Computed values

Crystal & Symmetry & Case & expt. & Functional & Result \\
\hline
Hg(OH)F & P212121 & - & - & r2SCAN & density 7.69 g/cm³; formation energy ΔE_cp relative to the most competing phases -25 meV per atom; atomisation energy per atom 2.77 eV per atom \\
TaGeSi & P3_212, #153 & - & - & r2SCAN & density 10.25 g/cm³; formation energy ΔE_cp relative to the most competing phases 84 meV per atom; atomisation energy per atom 5.80 eV per atom; D(E_F) 0.40 per eV per atom \\
Au4Se5S & Pmmn & - & - & r2SCAN & density 8.83 g/cm³; formation energy ΔE_cp relative to the most competing phases 198 meV per atom; atomisation energy per atom 2.84 eV per atom; D(E_F) 0.53 per eV per atom \\
Ca2NiRh4B4 & Fmmm & - & - & r2SCAN & density 6.88 g/cm³; formation energy ΔE_cp relative to the most competing phases 5 meV per atom; atomisation energy per atom 5.67 eV per atom; D(E_F) 0.10 per eV per atom \\
MnSn4 & I4/mmm, #139 & no spin & - & r2SCAN+rVV10 & density 7.67 g/cm³; atomisation energy per atom 3.26 eV per atom; D(E_F) 0.332 per eV per atom \\
ThSbSe & P4/nmm, #129 & - & - & r2SCAN+rVV10 & density 9.02 g/cm³; formation energy ΔE_cp relative to the most competing phases 26 meV per atom; atomisation energy per atom 5.42 eV per atom; D(E_F) 0.43 per eV per atom \\
Hf6NiSb2 & P-62m, #189 & - & - & r2SCAN & density 12.36 g/cm³; formation energy ΔE_cp relative to the most competing phases -67 meV per atom; atomisation energy per atom 5.87 eV per atom; D(E_F) 0.54 per eV per atom \\
Na2ZnSiO4 & Pc, #7 & - & density = 3.4 g/cm³ (single crystal) & r2SCAN+rVV10 & density 3.43 g/cm³; formation energy ΔE_cp relative to the most competing phases -18 meV per atom; atomisation energy per atom 4.89 eV per atom \\